First-principles data

## Dy2Ni2Sn [P4/mbm]
r2SCAN results
Drude plasma frequency calculated with r2SCAN: 4.13 eV
r2SCAN resistivity of a square wire of width 8 nm at 300 K: 23.4 μΩ·cm
phonon-limited resistivity at 77 K from the Ziman formula (r2SCAN): 5.44 μΩ·cm
Drude transport lifetime τtr at T = 300 K: 10.4 fs
r2SCAN phonon-limited TCR at 300 K: 0.347 % per K
r2SCAN electrical resistivity anisotropy ratio (max/min): 2.09